substitutional Cl at the O site in amorphous InGaZnO₄, parent site O, CN = 4: Ga (1.83 Å), In (2.11, 2.18, 2.27 Å) by HISS (remark: a learned potential made the glass; not checked against measurements; one site in one model; a lower form of another sort isn't counted) → O vacancy filling energy relative to ½Cl₂ (q = 0 empty, q = +1 filled, E_F at the CBM, negative if exothermic) -0.64 eV, O vacancy filling energy relative to ½Cl₂ (q = +2 empty, q = +1 filled, E_F at the CBM, negative if exothermic) -1.95 eV
Cl-for-O substitution in amorphous In-Ga oxide with 1 In to every 1 Ga, on O site, pre-defect bond distances to Ga/In/In = 1.83/2.09/2.10 Å by HSE06 (relaxed in HSE06) (remark: a learned potential made the glass; not checked against measurements; one site in one model) → O vacancy filling energy relative to ½Cl₂ (q = +2 empty, q = +1 filled, E_F at the CBM, negative if exothermic) -1.14 eV